DFT results

zinc-blende SiC, F in an interstitial position (F_i), charge -1 by r2SCAN + T-matrix (remark: not checked against measurements; the defect's scattering is probably a little low; a charged defect's resonance can depend on the cell's size) → lowest resonance frequency in phonon scattering from the phase shifts, including broad resonances 13 THz
GaInZnO4 (R3m), Ca at the In position (CaIn), ordered model, charge -1 by r2SCAN + T-matrix (remark: not checked against measurements; the defect's scattering is probably a little low; a charged defect's resonance can depend on the cell's size; the real, disordered material conducts heat much less well) → lowest resonance frequency in phonon scattering from the phase shifts, including broad resonances 3.0 THz
β-Ga2O3 (C2/m), vacancy on the O sublattice, threefold (two tetrahedral Ga neighbors) O site, charge +2 by PBEsol (partly with r2SCAN force constants) + T-matrix (remark: not checked against measurements; the defect's scattering is probably a little low; a charged defect's resonance can depend on the cell's size; a lower structure may have been missed; this charge state may not be the stable one) → lowest resonance frequency in phonon scattering from the phase shifts, including broad resonances 2.1 THz